DFT-r2SCAN predicts that the recoil ejection of SiF from the surface of Si(111), with one Cl on each top Si atom, then modified (Cl replaced by F: 5.2 per nm²) (kick along the outward normal to the group SiF as a whole, which has 3 Si-Si bonds to the surface and whose Si lies 2.06 Å below the highest atom, 1.15 nm² cell at 0 K) (remark: Bader's method divides the host's own bonds unreliably) has a net Bader charge of the kicked silicon atom prior to recoil of 0.76 e and a mean Bader charge on the bonded Si neighbors before the kick of 0.07 e.